cyclo[CH2CH2CH2CH2CHCH]/Al3Ti(110) adsorption system (Al-terminated surface)
functional: rev-vdW-DF2
change in zero-point vibrational energy (ZPVE) upon adsorption: 0 eV
adsorbate net charge from Bader charge analysis: -0.07 e
change in work function due to adsorption of one adsorbate per 1.4 nm²: -0.49 eV
upper end of the adsorbate's harmonic vibrational spectrum: 3046 1/cm

SiH3CH3(ads) on NiSi2(111) with Si termination
functional: rev-vdW-DF2
change in zero-point vibrational energy (ZPVE) upon adsorption: 0.02 eV
adsorbate net charge from Bader charge analysis: -0.03 e
change in work function due to adsorption of one adsorbate per 1.15 nm²: -0.05 eV
upper end of the adsorbate's harmonic vibrational spectrum: 3023 1/cm

Ir(acac)3 adsorbed on Si-terminated IrSi(011) (axes b < a < c), acac: acetylacetonate
functional: rev-vdW-DF2
change in zero-point vibrational energy (ZPVE) upon adsorption: 0 eV
adsorbate net charge from Bader charge analysis: -0.95 e
change in work function due to adsorption of one adsorbate per 1.57 nm²: -1.07 eV
upper end of the adsorbate's harmonic vibrational spectrum: 3106 1/cm

SiBrI3(ads) on Mo3Si(110) with Si termination
functional: rev-vdW-DF2
change in zero-point vibrational energy (ZPVE) upon adsorption: 0 eV
adsorbate net charge from Bader charge analysis: -0.58 e
change in work function due to adsorption of one adsorbate per 1.35 nm²: 0.30 eV
upper end of the adsorbate's harmonic vibrational spectrum: 386 1/cm

CH3CH2CH3 adsorbed on Si-terminated hexagonal MoSi2(10-11)
functional: rev-vdW-DF2
change in zero-point vibrational energy (ZPVE) upon adsorption: 0.01 eV
adsorbate net charge from Bader charge analysis: -0.04 e
change in work function due to adsorption of one adsorbate per 1.07 nm²: -0.09 eV
upper end of the adsorbate's harmonic vibrational spectrum: 2998 1/cm

N2H4/Mo(321)
functional: rev-vdW-DF2
change in zero-point vibrational energy (ZPVE) upon adsorption: 0.06 eV
adsorbate net charge from Bader charge analysis: 0.03 e
change in work function due to adsorption of one adsorbate per 1.11 nm²: -1.11 eV
upper end of the adsorbate's harmonic vibrational spectrum: 3391 1/cm

Al/Ni-terminated NiAl(110) with adsorbed Al(C2H5)Cl2
functional: rev-vdW-DF2
change in zero-point vibrational energy (ZPVE) upon adsorption: 0 eV
adsorbate net charge from Bader charge analysis: -0.27 e
change in work function due to adsorption of one adsorbate per 0.94 nm²: 0.08 eV
upper end of the adsorbate's harmonic vibrational spectrum: 2975 1/cm

cyclo[CH2CH2CH2CH2CHCH] adsorbed on Si-terminated TiSi(210) (axes b < c < a)
functional: rev-vdW-DF2
change in zero-point vibrational energy (ZPVE) upon adsorption: 0.01 eV
adsorbate net charge from Bader charge analysis: -0.06 e
change in work function due to adsorption of one adsorbate per 0.97 nm²: -0.65 eV
upper end of the adsorbate's harmonic vibrational spectrum: 3028 1/cm